Computed values

Ba3SrMg2Te2O12 (#160) by r2SCAN -> largest shear thickness coupling k2 0.2 %, largest clamped film e31f 0.16 C/m², largest harvesting figure 0.19 GPa
Sr7CaPd2O12 (#155), at 300 K by r2SCAN -> median free path (heat carriers) 31 nm, median speed (heat carriers) 3.0 km/s, median lifetime (heat carriers) 7.9 ps
magnesium metastannate (#140), n-type conduction by HSE06 + spin-orbit coupling -> Seebeck coefficient at 900 K (doping 1e+18 per cm³) -467 μV/K, Seebeck coefficient at 900 K (doping 1e+19 per cm³) -272 μV/K, Seebeck coefficient at 900 K (doping 1e+20 per cm³) -107 μV/K
KLiSi2O5 (#4) by r2SCAN -> isochoric specific heat at 298 K 0.812 J/(g K)
HgZn3S4 (#31) by r2SCAN + spin-orbit coupling -> undoped Seebeck coefficient (a, 900 K) -651 μV/K, undoped Seebeck coefficient (b, 900 K) -646 μV/K, undoped Seebeck coefficient (c, 900 K) -758 μV/K
benitoite-type KMgP3O9 by r2SCAN -> largest Pockels coefficient 0.19 pm/V, largest n3r 0.69 pm/V, largest n3r over the permittivity along the field 0.13 pm/V
niobium(IV) oxide (#14) by HSE06 + spin-orbit coupling -> undoped carriers of each sign (600 K) 5.6e+16 per cm³, undoped carriers of each sign (900 K) 2.4e+18 per cm³
Mg2Cd2TeSe3 (C2), electrons by HSE06 + spin-orbit coupling -> highest power factor over relaxation time (300 K) 1.7 ×10¹⁰ W/(m K² s), highest power factor over relaxation time (600 K) 4.6 ×10¹⁰ W/(m K² s), highest power factor over relaxation time (900 K) 8.2 ×10¹⁰ W/(m K² s)